Ba3(UO2)2(As2O7)(AsO4)2 (C2/c) by DFT-r2SCAN => formation enthalpy -2.45 eV per atom
ScZr3Zn8 (R3m, No. 160) by DFT-r2SCAN => ωp 3.27 eV, root-mean-square Fermi velocity 4.44 ×10⁵ m/s, ρλ 21.8 ×10⁻¹⁶ Ω m², lowest free-carrier plasma energy 3.13 eV, largest principal value of ωp 3.34 eV, resistivity scaling figure of merit ρλ for the best axis 21.2 ×10⁻¹⁶ Ω m²